We ran r2SCAN on HSE06 geometries on an interstitial Pt atom in alpha-quartz SiO2 [P3221] (-1 charge state, S = 1/2, symmetry close to C1) (remark: this charge is never the stable one) and found that its total spin-up minus spin-down population of the O atoms is 0.39 electrons, its total spin-up minus spin-down population of the Pt atoms is 0.55 electrons and its total spin-up minus spin-down population of the Si atoms is 0.07 electrons.